DFT results

Task: estimate the MACE-MPA-0 (machine-learned potential) result for CaSr$_{3}$BaTe$_{5}$ (Cm).
Answer: shear modulus (VRH average) 21.51 GPa, aggregate Young's modulus Y (VRH) 53.29 GPa, maximum zone-centre vibrational frequency of the computational cell 149.8 1/cm, mixing energy relative to BaCa$_{4}$Te$_{5}$ and BaSr$_{4}$Te$_{5}$ in the C2/m structure 4.043 meV/atom, Poisson's ratio (Voigt–Reuss–Hill average) 0.239 and polycrystalline longitudinal sound velocity 3.653 km/s

Q: What does PBEsol give for KAsTe2 (R3m)?
A: The compression modulus is 33 GPa.

Task: estimate the PBEsol result for NbIrAgAl (F-43m) (remark: without LO-TO splitting).
Answer: highest Γ-point phonon frequency 256 1/cm

Q: What does PBEsol give for Cs3RbCl4 (Cmmm)?
A: The static dielectric constant ε$_{0}$ is 6.0.